{"formula": "ZrO₂ in the polar orthorhombic Pca2_1 structure doped with Ge at 3.12% of cation sites and containing uncompensated O vacancies at 1.56% of O sites", "case": "stress-free, one quasi-random Zr31GeO63 cell", "xc": "r²SCAN", "remark": "not checked against measurements", "isotropic aggregate bulk modulus, (K_V + K_R)/2 [GPa]": 189, "shear modulus (Voigt–Reuss–Hill average) [GPa]": 99}
{"formula": "otherwise H-passivated (110) surface of Si", "case": "band of the Si-H stretch of SiH bonded to three Si (4 modes per cell) at the reacting site after the step SiHCl3(g) → SiCl3* + H* (at two bonded surface atoms (bare Si and bare Si)), 1.3 nm² cell", "xc": "r2SCAN+rVV10", "remark": "the product may have lower forms", "intensity-weighted band centre (harmonic) [cm^-1]": 2173, "fundamental frequency in the Morse oscillator model [cm^-1]": 2094, "ω_harm (D in place of H) [cm^-1]": 1562}
{"formula": "gas-phase ion-pair formation e⁻ + NHtBu → tBu⁺ + NH⁻ + e⁻", "case": "parent molecule: tert-butylaminyl radical", "xc": "ωB97M-V//ωB97X-D3(BJ)", "remark": "not checked against measurements", "thermochemical threshold at 0 K [eV]": 9.60}
{"formula": "HfO₂ in the tetragonal P42/nmc structure with Eu replacing 12.5% of the cations, charge-balanced by vacancies on 3.12% of the O sites", "case": "stress-free, one quasi-random Hf28Eu4O62 cell", "xc": "HSE06", "remark": "not checked against measurements; the tetragonal cell is distorted, and is tetragonal only on average", "shortest axis of the pseudocubic unit cell [Å]": 5.136, "intermediate-length cell edge in the pseudocubic setting [Å]": 5.136, "long-axis lattice parameter of the pseudocubic cell [Å]": 5.155}
{"formula": "otherwise H-terminated GaN(0001) under +3.0% in-plane strain", "case": "reaction NH2* + H* → NH3(g) (recombinative desorption) at two neighbouring top atoms (Ga-NH2 and Ga-H), H on three top atoms in four, 1.11 nm² cell", "xc": "transition-state theory on HSE06-D3(BJ)//r2SCAN+rVV10", "remark": "r2SCAN+rVV10 missed its lab check on barriers; the products lie above the transition state", "log10 of k in 1/s for the activated step at a temperature of 700 °C": 5.8, "log10 of k in 1/s for the activated step at a temperature of 900 °C": 7.0, "log10 of k in 1/s for the activated step at a temperature of 1100 °C": 7.8}
{"formula": "rutile TiO2 with 2 Sc for Ti and 1 O vacancy in 8 formula units", "case": "lowest arrangement found, (110) film at +2% biaxial strain, space group Cm, the ideal rutile cell's axes a ≤ b", "xc": "PBEsol", "remark": "not checked against measurements; for one orientation of the dopants", "lattice constant a [Å]": 4.652, "lattice parameter b [Å]": 4.664, "lattice parameter c [Å]": 3.106, "volume per f.u. [Å³]": 33.68, "largest absolute difference between a cell angle and 90° [degrees]": 1.8}
{"formula": "HI adsorbate on a clean RuAl(110) substrate", "case": "coverage 1.00 per nm², intact", "xc": "rev-vdW-DF2", "remark": "at best metastable, as a reacted form is lower in r2SCAN+rVV10", "shortest adsorbate–surface I–Ru distance [Å]": 2.75}
{"formula": "Ag in place of one Co atom 0.7 Å below the Si-terminated CoSi2(111) surface", "case": "Ag relaxes off the site", "xc": "rev-vdW-DF2", "remark": "this method missed its lab check on pure metals; the thin clean slab is slightly more stable with its upper planes slid", "Ag_Co defect formation energy (μ_Ag from solid Ag, μ_Co from ferromagnetic bulk Co) [eV]": 1.71, "impurity segregation energy, E(this site) − E(same site type 3.8 Å deep) [eV]": -1.13}
{"formula": "w-GaN with Zn at 12.5% of the metal sites and charge-balancing vacancies at 4.17% of the N sites", "case": "stress-free, one quasi-random Ga42Zn6N46 cell", "xc": "r2SCAN+rVV10", "remark": "not checked against measurements", "ε_⊥^S (static, E ⊥ c)": 9.75, "static relative permittivity ε_r along c at constant strain": 10.72}
{"formula": "elementary step Al(CH₃)F₂* → AlF₂* + CH₃* on CoAl(110) with mixed Al/Co termination", "xc": "rev-vdW-DF2", "remark": "this method missed its lab check; no saddle, as the path falls straight to the products", "energy barrier of the proposed pathway from the adsorbed reactant [eV]": 0.18, "apparent barrier along the proposed path, referenced to the gas-phase reactant [eV]": -1.49}
{"formula": "amorphous InGaZnO₄ with a low mass density of 5.53 g cm⁻³", "case": "H atom (of a hydroxyl; nearest O at 0.974 and 1.94 Å; its O has In at 2.10 Å (which has 6 O), In at 2.23 Å (4 O)) at interstitial H (charge -1; as a hydroxyl; nearest metals In at 2.6 Å, In at 2.7 Å, In at 2.9 Å, Ga at 3.1 Å and In at 3.3 Å)", "xc": "HSE06 on r2SCAN geometries", "remark": "such values missed their lab check, which had only other elements; a learned potential made the glass; metals trap two of the electrons, and in HSE06 such forms are almost never as stable as charge +1", "NQCC C_Q for ²H [MHz]": 0.270, "EFG asymmetry parameter η": 0.05}
{"formula": "monoclinic HfO₂", "sg": "#14", "case": "K interstitial", "xc": "r²SCAN", "remark": "a lower state may be missing", "number of unpaired electrons (q = +1)": 0.0, "number of unpaired electrons (q = 0)": 1}
{"formula": "aqueous conversion of [TiF(H2O)5]³⁺ (octahedral, singlet) to [TiF(H2O)7]³⁺ (dodecahedral, singlet)", "case": "balanced by liquid water", "xc": "ωB97M-V/SMD//B3LYP-D4 with no outer waters", "remark": "not checked against measurements", "ΔG°(25 °C) [kJ mol⁻¹]": 23.1}
{"formula": "bare Cu(111) slab", "case": "Zn atom (in CH3Zn; bonded to C, and to 3 Cu of the surface) of reacted ZnMe2 (split into CH3Zn (on Cu) and CH3 (on Cu)), coverage 1.14 per nm²", "xc": "r2SCAN ΔSCF on r2SCAN+rVV10 geometries", "remark": "its lab check passed, but had no case like this; its calibration, in a metal, may not carry over; other products may be lower", "binding energy E_b of the zinc 2p3/2 level with respect to the Fermi energy after calibration to one experimental line [eV]": 1021.25}
{"formula": "gaseous SiHI2", "case": "name: diiodosilyl radical", "xc": "CCSD(T)//ωB97X-D3(BJ)", "adiabatic ionisation potential (AIP) [eV]": 7.34}
{"formula": "Ru(0001)-p(2×2)-O (θ = 1/4, hcp sites)", "case": "N atom (bonded to 2 C and Sn; one of 2 alike) of intact adsorbed Sn(NMe2)4, coverage 0.99 per nm²", "xc": "PBEsol ΔSCF on r2SCAN+rVV10 geometries", "remark": "not checked against measurements; at best metastable, as a reacted form is lower; a bond of the surface opens", "N 1s BE shift vs. N bonded to 2 C and Sn in Sn(NMe2)4(g) (WF of adsorbate-free surface added) [eV]": -0.95}
{"formula": "the gas-phase dissociative electron attachment e⁻ + SnCl(NH2)3 → Sn(NH2)3⁻ + Cl", "xc": "CCSD(T)//ωB97X-D3(BJ)", "remark": "not checked against measurements", "thermochemical threshold at 0 K [eV]": 1.88}
{"formula": "[Cu(HSO₄)(H₂O)₅]+ in aqueous media", "case": "octahedral, doublet, ligand bound by 1 sulfuryl O, protonated at sulfuryl O; ligand, in any protonation state: sulfate", "xc": "ωB97M-V/SMD//B3LYP-D4 with no outer waters", "Wiberg bond order from Cu to the ligand's sulfuryl O": 0.20, "smallest Wiberg bond order among the Cu–OH2 bonds": 0.05, "WBI_max(Cu–OH₂)": 0.20}
{"formula": "fully strained (unrelaxed in-plane) epitaxial Re layer on Cu(111)", "xc": "rev-vdW-DF2", "remark": "the same calculation in r2SCAN+rVV10 missed its lab check on wetting", "formation energy per atom of monolayer 1 relative to the unstrained bulk metal (negative = wetting) [eV]": 1.12, "energy cost per atom of growing monolayer 2 from strain-free bulk metal [eV]": 0.55, "energy cost per atom of growing monolayer 3 from strain-free bulk metal [eV]": 0.57, "energy per unit area to cover the bare substrate with one monolayer taken from the bulk metal [J m⁻²]": 3.18, "first-layer binding energy per atom with respect to isolated gas-phase atoms (positive if bound) [eV]": 6.96, "E_buried − E_overlayer per film atom, for the first monolayer under the top substrate layer [eV]": -0.04}
{"formula": "B2 NiAl", "case": "W incorporated on the Al sublattice", "xc": "PBEsol", "remark": "not checked against measurements", "one third of the trace of the isotropic elastic dipole tensor, Tr(P)/3 (positive if the defect expands the lattice) [eV]": 5.0}
{"formula": "an adatom of H on free-standing monolayer WS2 (2H) under 4% biaxial tension", "xc": "rev-vdW-DF2", "remark": "depends on the cell's size; the same atoms are lower as another defect; such values missed their lab check", "(0/-1) acceptor level above the valence band [eV]": 1.45, "(0/-1) acceptor level below the conduction band [eV]": -0.44, "ε(0/-1) − E_vac [eV]": -4.29}
{"formula": "Nb", "sg": "#229", "case": "interstitial B atom at a coherent twin interface on the (112) plane, after sliding sideways from the ideal structure", "xc": "RPBE on r2SCAN geometries", "remark": "not checked against measurements; may be too low, as whole planes slid; may not be converged with the cell's size", "minimum segregation energy over the fault sites (E_seg < 0 when bound) [eV]": -0.232}
{"formula": "(101) wall between head-to-tail 90° domains in the polar o-phase (Pca21) of Hf₀.₅Zr₀.₅O₂", "case": "a twin that exchanges a and c, by the operation (c,-b,a), cations ordered in planes that alternate along b", "xc": "LDA on r2SCAN+rVV10 geometries", "remark": "not checked against measurements", "domain wall energy density [mJ/m²]": 585.6, "E_b for whole-wall migration by one step, oxygen staying within its cation tetrahedron [mJ/m²]": 88.9}
{"formula": "CuAl", "sg": "#12", "case": "0.2 at.% excess Al, cell with β = 125°", "xc": "r2SCAN + transition-state theory with r2SCAN vibrations", "remark": "this method missed its lab check on diffusion in compounds; leaves out a mechanism that could be faster; a lower path may exist", "local Arrhenius slope −k_B ∂ln D/∂(1/T) at 300 °C for net-transport, non-tracer D of whole formula units along b [eV]": 1.62, "log10 of the mass-transport (not tracer) diffusion coefficient of whole formula units in cm²/s at 100 °C along the b axis": -24.4, "log10 of the mass-transport (not tracer) diffusion coefficient of whole formula units in cm²/s at 300 °C along the b axis": -16.8, "log10 of the mass-transport (not tracer) diffusion coefficient of whole formula units in cm²/s at 400 °C along the b axis": -14.6, "D_0,b(formula unit), net transport, not tracer [cm²/s]": 0.003, "b-axis activation volume for net diffusive transport of whole formula units (not tracer diffusion) [atomic volumes]": 0.51}
{"formula": "gaseous CHCF", "case": "10 Pa in 100 Pa of N2", "xc": "unimolecular rate theory on CCSD(T)//PBE0-D3(BJ)", "remark": "the same calculation in ωB97M-V missed its lab check on main-group rates; faster routes may be missing", "upper bound on the total one-step unimolecular decomposition rate constant, as log10(k/s⁻¹), at 100 °C": -60.5, "upper bound on the total one-step unimolecular decomposition rate constant, as log10(k/s⁻¹), at 200 °C": -44.9, "upper bound on the total one-step unimolecular decomposition rate constant, as log10(k/s⁻¹), at 300 °C": -34.8, "upper bound on the total one-step unimolecular decomposition rate constant, as log10(k/s⁻¹), at 400 °C": -27.8}
{"formula": "amorphous SiO₂ surface model (OH coverage = 4.1 nm⁻²)", "case": "band of the C-C stretch of CH3 bonded to C (mixed with the N-C stretch of CH3 bonded to N; one mode per cell) at the reacting site before the step O-H* + O-Hf(NEtMe)3* → (O)2Hf(NEtMe)2* + HNEtMe (earlier: Hf(NEtMe)4 binds at O-H and loses NEtMe as HNEtMe), 1.5 nm² cell", "xc": "r2SCAN+rVV10", "remark": "one small patch, and a learned potential made the glass", "mean bond length ⟨r⟩ of the stretching bonds [Å]": 1.516, "Cartesian force constant of the bonded pair projected onto the bond axis [eV/Å²]": 19.4, "weight of the assigned motion in the band [%]": 34}
{"formula": "metal-to-metal interface of fcc Ir(111) with an interfacial Si dose of 6.9 × 10¹⁴ at/cm²", "case": "listed from the bottom up, close-packed rows parallel, the two leads aligned", "xc": "LAK + Landauer transport", "remark": "the same calculation in r2SCAN missed its lab check on sharp joins of pure metals; an idealized interface", "area-normalized resistance [fΩ m²]": 0.669, "mean electron reflection probability [%]": 55.4, "area-normalized Landauer conductance [×10¹⁵ S/m²]": 0.8290}
{"formula": "aqueous Ge-Si scission with F⁻ as the etching species (Ge(GeH₃)(SiH₃)(OH)-SiH₃ cluster for SiGe)", "case": "3 further explicit waters, etchant at 1 mol/L, direct path with no adduct", "xc": "ωB97M-V/SMD//B3LYP-D4", "remark": "this method missed its lab check; rough, as its top isn't a saddle; ωB97M-V's barriers for Ge and SiGe are far above those from measured etch rates", "Gibbs free energy barrier at 25 °C (largest rise from the reactants or any preceding minimum) [kJ mol⁻¹]": 140.4, "common logarithm of the transition-state theory (TST) rate per bond per second in 1 molar etchant at 25 °C": -11.8, "log10 of the dilute-limit bimolecular TST rate constant per bond in M⁻¹ s⁻¹ at 25 °C": -11.8}
{"formula": "orthorhombic Hf₀.₅Zr₀.₅O₂(100) film on an amorphous SiO₂ substrate", "case": "O atom (bonded to 2 Si at 1.62 to 1.63 Å with an angle of 143°; 5.2 Å from the defect's centre; 4.5 Å into the amorphous SiO2 from the interface) at an O vacancy (charge 0; 4.6 Å into the amorphous SiO2 from the interface) in a stack", "xc": "r2SCAN ΔSCF on HSE06 geometries", "remark": "atoms' shifts narrowly missed their lab check; one small model of the interface; the alloy is an ordered stand-in; includes this model's interface dipole", "core-level O 1s binding-energy shift (relative to the mean line inside the orthorhombic Hf0.5Zr0.5O2 without the defect) [eV]": 1.77}
{"formula": "adsorbate-free W(100)", "case": "one impact of a neutral 8 eV He atom, incident along the normal, on a line that passes 0.81 Å from W at the top and 1.67 Å from W 1.5 Å below the top, slab at 0 K, depths below the host's highest atom, negative above it", "xc": "r2SCAN molecular dynamics", "remark": "one trajectory, not a mean", "depth z of the projectile 19.3 fs into the simulation [Å]": -0.95, "depth z of the projectile 23.1 fs into the simulation [Å]": -1.10, "depth z of the projectile 30.5 fs into the simulation [Å]": -1.59, "depth z of the projectile 37.5 fs into the simulation [Å]": -2.22, "depth z of the projectile 44.3 fs into the simulation [Å]": -2.89, "depth z of the projectile 51.1 fs into the simulation [Å]": -3.56}
{"formula": "first transition state in the aqueous cleavage of the Si-O bond of Si(OH)3-OH by F⁻", "case": "3 further explicit waters, etchant at 1 mol/L, associative path; at this point: Si-F forms", "xc": "B3LYP-D4/C-PCM", "Si–O_LG distance (LG: leaving group) [Å]": 1.687, "imaginary-mode frequency ν_i (magnitude) [cm^-1]": 157, "forming Si–F bond distance [Å]": 2.145, "entering group–reaction centre–leaving group angle [degrees]": 179}
{"formula": "bare, unpassivated (10-10) AlN", "case": "Mo atom (bonded to 2 O and 2 Cl, and to N of the surface) of intact adsorbed MoO2Cl2, coverage 1.08 per nm²", "xc": "r2SCAN ΔSCF on r2SCAN+rVV10 geometries", "remark": "its lab check passed, but had no case like this; partly dissociated, with a bond stretched by over 18%; its calibration, in a metal, may not carry over; at best metastable, as a reacted form is lower; less sure, as electrons probably drifted into a level that the hole pulls down; functionals disagree widely; less sure for a transition metal in a compound", "Mo 3d5/2 XPS binding energy referred to the vacuum level of the surface before adsorption and calibrated to a single measured peak [eV]": 237.01}